With GGA-PBEsol, we obtain for Mo₄AlSe₈ in F-43m, cubic (initial space group Imm2) (remark: doubtful: the cell's symmetry or starting geometry may have kept it from a lower structure) a magnetic moment of 0.07 μB/atom.

With RPBE, we obtain for VNbO4 in I41md (spins ferromagnetic) a magnetic moment of 0.33 μB/atom.

With GGA-PBE, we obtain for Bi₂FeAlO₆ in R3, rhombohedral (under biaxial strain of +2.4% in the (11-20) plane, other dimensions fixed) a magnetic moment of 0.50 μB/atom.

With HSE03, we obtain for NiMn3Te4 in C2/m a magnetic moment of 0.38 μB/atom.

With GGA-PBEsol, we obtain for PrBi2O4I in P4/mmm a magnetic moment of 0.23 μB/atom.

Calculations on Co₂NiCu in R3m, rhombohedral ((10-10) plane strained biaxially by +0.8%) with GGA-PBEsol yield a magnetic moment of 0.91 μB/atom.

With r²SCAN, we obtain for TlCrS₂O₈ in P321, trigonal a magnetic moment of 0.00 μB/atom.

Calculations on AgAuReCl₆ in R3, rhombohedral with PW91 yield a magnetic moment of 0.33 μB/atom.